Simulation summary

PET-OMat-S (machine-learned potential) run on orthorhombic AgCu₃ [Pmmn, orthorhombic] (remark: without LO-TO splitting) finished: highest zone-center phonon = 217 cm-1
PBEsol run on monoclinic AgAuMo₁₆ [C2/m, monoclinic] (remark: without LO-TO splitting) finished: highest zone-center phonon = 263 cm-1
MACE-MPA-0 (machine-learned potential) run on Hf3Ti2C2N3 [R3m] (remark: without LO-TO splitting) finished: highest zone-center phonon = 564 cm-1
PBEsol run on tetragonal CuGa₃Y₂Zn₄ [P-4m2, tetragonal] (remark: without LO-TO splitting) finished: highest zone-center phonon = 262 cm-1
PET-OMat-S (machine-learned potential) run on monoclinic Na₂SeSnTe [P2₁/m, monoclinic] (remark: without LO-TO splitting) finished: highest zone-center phonon = 207 cm-1
MACE-MPA-0 (machine-learned potential) run on rhombohedral Cr₃Nb₂Ru [R-3m, rhombohedral] (remark: without LO-TO splitting) finished: highest zone-center phonon = 283 cm-1
PET-OMat-S (machine-learned potential) run on tetragonal MoRu₃Ti₄ [P4/mmm, tetragonal] (remark: without LO-TO splitting) finished: highest zone-center phonon = 351 cm-1
PBEsol run on tetragonal WZn₂Zr₅ [I4/mmm, tetragonal] (remark: without LO-TO splitting) finished: highest zone-center phonon = 194 cm-1
r2SCAN run on tetragonal HgLiRbSe₂ [I-4m2, tetragonal] (remark: without LO-TO splitting) finished: highest zone-center phonon = 284 cm-1
optPBE-vdW run on cubic AlNiRu₂ [Fm-3m, cubic] (remark: without LO-TO splitting) finished: highest zone-center phonon = 327 cm-1
PET-OMat-S (machine-learned potential) run on orthorhombic Ni₂Pd₂Pt₄Zn [Imm2, orthorhombic] (remark: without LO-TO splitting) finished: highest zone-center phonon = 219 cm-1
PBEsol run on Cr2FePt9 [P4/mmm] (remark: without LO-TO splitting) finished: highest zone-center phonon = 227 cm-1
SevenNet-0 (machine-learned potential) run on MoCu3Al6 [P3m1] (remark: without LO-TO splitting) finished: highest zone-center phonon = 349 cm-1
PBEsol run on orthorhombic GeO₄Si [Cmmm, orthorhombic], lattice fixed to that of SnSiO₄ (remark: without LO-TO splitting) finished: highest zone-center phonon = 710 cm-1
PBEsol run on 4H-germanium carbide [P6₃mc, hexagonal], -1.5% uniaxial deformation along [0001] (remark: without LO-TO splitting) finished: highest zone-center phonon = 792 cm-1
PBEsol run on tetragonal CrMg₅Ni₂O₈ [P4/mmm, tetragonal] (remark: without LO-TO splitting) finished: highest zone-center phonon = 551 cm-1
PET-MAD-S 1.6 (machine-learned potential) run on orthorhombic Al₃As₂BP₂ [Cmm2, orthorhombic] (remark: without LO-TO splitting) finished: highest zone-center phonon = 546 cm-1
PET-OMAD-S (machine-learned potential) run on tetragonal BaPtSi₃ [I4mm, tetragonal] (remark: without LO-TO splitting) finished: highest zone-center phonon = 345 cm-1
HSE06 run on cubic Ca₈Rh [Fm-3m, cubic] (remark: without LO-TO splitting) finished: highest zone-center phonon = 207 cm-1
PET-OMat-S (machine-learned potential) run on ScTaCoSi2 [C2/m] (remark: without LO-TO splitting) finished: highest zone-center phonon = 460 cm-1
PET-MAD-S 1.6 (machine-learned potential) run on Y6IrTeSe [P-62c] (remark: without LO-TO splitting) finished: highest zone-center phonon = 187 cm-1
MACE-MPA-0 (machine-learned potential) run on orthorhombic Ag₃ClI₂ [Imm2, orthorhombic] (remark: without LO-TO splitting) finished: highest zone-center phonon = 155 cm-1
r2SCAN+D3(BJ) run on triclinic C₁₈H₈B₂N₄O₄ [P-1, triclinic], at 3 gigapascals (remark: without LO-TO splitting) finished: highest zone-center phonon = 3301 cm-1
PET-OMat-S (machine-learned potential) run on tetragonal Al₄Cr₃Ni [P4/mmm, tetragonal] (remark: without LO-TO splitting) finished: highest zone-center phonon = 342 cm-1
SevenNet-0 (machine-learned potential) run on Ta7Ir [Pm-3] (remark: without LO-TO splitting) finished: highest zone-center phonon = 181 cm-1
PET-OMat-S+D3(BJ) (machine-learned potential) run on triclinic C₂₆H₁₀N₄ [P-1, triclinic], at 4 gigapascals (remark: without LO-TO splitting) finished: highest zone-center phonon = 3182 cm-1
r2SCAN+D3(BJ) run on CB4Cl6O [R3m], at 0.5 GPa (remark: without LO-TO splitting) finished: highest zone-center phonon = 2199 cm-1
PET-OMat-S (machine-learned potential) run on orthorhombic Nb₂SnW₃ [Cmmm, orthorhombic] (remark: without LO-TO splitting) finished: highest zone-center phonon = 227 cm-1
r2SCAN run on orthorhombic CuNiPdSn [Pmmm, orthorhombic], applied [001]–[010] shear of +2.4% (remark: without LO-TO splitting) finished: highest zone-center phonon = 226 cm-1
PBEsol run on tetragonal AgAu₈ [I4/mmm, tetragonal] (remark: without LO-TO splitting) finished: highest zone-center phonon = 151 cm-1
PBEsol run on tetragonal Co₃Sc₂Zr [P4/mmm, tetragonal] (remark: without LO-TO splitting) finished: highest zone-center phonon = 298 cm-1
r2SCAN run on FeCo3Ni3 [P63/m] (remark: without LO-TO splitting) finished: highest zone-center phonon = 296 cm-1